## β-Si3N4(0001) surface terminated with 6.0 NH2 and 6.0 NH per nm², band of the twist of CH2 bonded to two C (mixed with the twist of CH2 bonded to C and Si; one mode per cell) at the reacting site after the step N-H* + Si(nPr)(OMe)3 → N-Si(nPr)(OMe)2* + MeOH, cell area 1.5 nm²
rev-vdW-DF2 results
remark: not checked against measurements; the product may have lower forms
infrared intensity I⊥ (per cell, field perpendicular to the surface plane): 0.1 km/mol

## OH-terminated α-cristobalite SiO2(101) with 4.9 single Si-OH groups per nm², band of the C-H stretch of CH2 bonded to C and N (mixed with the antisymmetric C-H stretch of CH2 bonded to two C; the highest in wavenumber of 3 such; one mode per cell) at the reacting site after the step O-H* + SiMe3(NC4H8) → O-SiMe2(NC4H8)* + CH4, cell area 1.6 nm²
rev-vdW-DF2 results
remark: not checked against measurements; the product may have lower forms
infrared intensity I⊥ (per cell, field perpendicular to the surface plane): 1.4 km/mol

## clean Si0.25Ge0.75(001)-2×1, band of the wag of BH2 bonded to Si (one mode per cell) at the reacting site after the step BH3(g) → BH2* + H* (at the two atoms of one dimer (bare Si and bare Si)), cell area 2.5 nm²
r²SCAN+rVV10 results
remark: not checked against measurements; the product may have lower forms
infrared intensity I⊥ (per cell, field perpendicular to the surface plane): 6.0 km/mol

## clean silicon (100) surface with p(2×2) dimer buckling, band of the bend of CH bonded to two C and Hf (the 5th highest in wavenumber of 6 such; 2 modes per cell) at the reacting site after the step HfCp(NMe2)3 → Hf(C5H5)(NMe2)2* + NMe2*, cell area 1.2 nm²
PBEsol results
remark: not checked against measurements; the product may have lower forms
infrared intensity I⊥ (per cell, field perpendicular to the surface plane): 1.5 km/mol

## Si0.5Ge0.5(100)-(2×1), with one H on each dimer atom, band of the symmetric C-H stretch of CH3 bonded to N (2 modes per cell) at the reacting site after the step Si-H* + Hf(NEtMe)4 → Si-Hf(NEtMe)3* + HNEtMe, 1.2 nm² cell
rev-vdW-DF2 results
remark: not checked against measurements; one random arrangement of the alloy; the product may have lower forms
infrared intensity I⊥ (per cell, field perpendicular to the surface plane): 4.7 km/mol

## germanium (100)-(2×1) surface with one SH group and one hydrogen atom per dimer and the groups lined up on one side of the row, band of the Ge-S stretch of SH bonded to Ge (4 modes per cell), cell area 1.3 nm²
rev-vdW-DF2 results
remark: not checked against measurements
infrared intensity I⊥ (per cell, field perpendicular to the surface plane): 18 km/mol

## hydroxylated m-HfO2(-111) surface (OH coverage: 2.3 nm⁻² terminal, 2.3 nm⁻² bridging), band of the torsion of OH bonded to Hf (mixed with the Hf-O stretch of OH bonded to Hf; motion of the slab's own bonds; 3 modes per cell) at the reacting site before the step O-H* + HfI4 → O-HfI3* + HI, cell area 1.3 nm²
rev-vdW-DF2 results
remark: not checked against measurements; less sure, as it couples to atoms that were held
infrared intensity I⊥ (per cell, field perpendicular to the surface plane): 18 km/mol

## bare iridium (111) substrate, band of the antisymmetric deformation of CH3 bonded to C (4 modes per cell) at the reacting site before the step ZnEt* → Zn* + Et* (earlier: ZnEt2 dissociates at its bond to Et), cell area 1.0 nm²
rev-vdW-DF2 results
remark: not checked against measurements
infrared intensity I⊥ (per cell, field perpendicular to the surface plane): 1.7 km/mol

## AlN(10-10) slab with a single H adsorbed on every top-layer N and a single NH2 on every top-layer Al, band of the symmetric N-H stretch of NH2 bonded to Hf (2 modes per cell) at the reacting site before the step N-H* + N-Hf(NH2)3* → (N)2Hf(NH2)2* + NH3 (earlier: HfCl4 binds at N-H and loses Cl as HCl, then NH3 replaces the grafted group's Cl with NH2, releasing HCl (three times)), cell area 0.9 nm²
rev-vdW-DF2 results
remark: not checked against measurements
infrared intensity I⊥ (per cell, field perpendicular to the surface plane): 3.1 km/mol

## amorphous InGaZnO4 slab bearing 6.9 OH per square nanometer of surface, band of the wag of CH2 bonded to C and Zn (mixed with the rock of CH3 bonded to C; one mode per cell) at the reacting site before the step O-H* + O-ZnEt* → (O)2Zn* + C2H6 (earlier: ZnEt2 binds at O-H and loses Et as C2H6), cell area 1.2 nm²
r²SCAN+rVV10 results
remark: not checked against measurements; one small patch, and a learned potential made the glass
infrared intensity I⊥ (per cell, field perpendicular to the surface plane): 12 km/mol

## bare Cu(111), band of the symmetric C-H stretch of CH3 bonded to N (2 modes per cell) at the reacting site after the step SiMe3(NMe2) → SiMe3* + NMe2*, 0.9 nm² cell
rev-vdW-DF2 results
remark: not checked against measurements; the product may have lower forms
infrared intensity I⊥ (per cell, field perpendicular to the surface plane): 4.8 km/mol

## Ru(0001)-(2×2)-O (hcp hollow, 1/4 ML), band of the Ru-O stretch of O bonded to Hf and three Ru (3 modes per cell) at the reacting site after the step Hf(NMe2)4 → Hf(NMe2)3* + NMe2*, cell area 1.0 nm²
rev-vdW-DF2 results
remark: not checked against measurements; the product may have lower forms
infrared intensity I⊥ (per cell, field perpendicular to the surface plane): 8.7 km/mol

## hydroxylated α-Al2O3(0001) slab bearing 15.3 bridging OH per square nanometer of surface, band of the antisymmetric Mo-F stretch of F bonded to Mo (mixed with the bend of OH bonded to two Al; the higher in wavenumber of 2 such; 2 modes per cell) at the reacting site after the step O-H* + MoF6 → O-MoF5* + HF, cell area 1.4 nm²
PBEsol results
remark: not checked against measurements; the product may have lower forms; less sure, as it couples to atoms that were held; rough, from few k-points
sum of the two in-plane components of the infrared intensity per cell: 590 km/mol

## adsorbate-free GaAs(110), band of the symmetric Mo-O stretch of O bonded to Ga and Mo (one mode per cell) at the reacting site after the step MoO2Cl2 → MoO2Cl* + Cl*, cell area 1.4 nm²
r²SCAN+rVV10 results
remark: not checked against measurements; the product may have lower forms
infrared intensity I⊥ (per cell, field perpendicular to the surface plane): 0.0 km/mol